Calculated properties

Formula; Space group; Functional; Remark; Lowest optical phonon frequency at Γ (imaginary shown as negative) [cm-1]
Ca3PdGa3Ge2; P-62m; MACE-MPA-0 (machine-learned potential); -; 76.31
FeIr2Rh; Pmm2; DFT-PBEsol; not the ground state; 126.0
CsHSe; No. 160; DFT-PBEsol; -; 57.10
MgZnSe₂; No. 31; DFT-PBEsol; -; 57.50
Ca₃Al₂O₆; No. 139; rigid-ion Morse (force field); -; 112.2
AuCu₄; No. 87; PET-OMat-S (machine-learned potential); -; 112.3
ZrInSn; Cmcm; MACE-MPA-0 (machine-learned potential); -; 60.03
Hf2NbC3; P-3m1; DFT-PBEsol; -; 121.7